Calculated properties

compound & case & functional & remark & dissociation energy (T = 0 K) [eV] \\
\hline
gas-phase dissociation GeCl2(NCMe)⁻ (in loosely held pieces) → GeCl2⁻ + MeCN & NCMe: acetonitrile & ωB97M-V//ωB97X-D3(BJ) & not checked against measurements & 0.53 \\
dissociation of rearranged InH(OH)2⁺ into In(OH)2 and H⁺ in the gas phase & - & ωB97M-V//ωB97X-D3(BJ) & not checked against measurements & 8.92 \\
the gas-phase dissociation POF2⁻ → POF⁻ + F & - & ωB97M-V//ωB97X-D3(BJ) & not checked against measurements & 5.78 \\
gas-phase dissociation WCl5(NHMe)⁺ → WCl5 + NHMe⁺ (rearranged) & - & ωB97M-V//ωB97X-D3(BJ) & not checked against measurements; far from the other functionals; the ion is at best metastable & -0.99 \\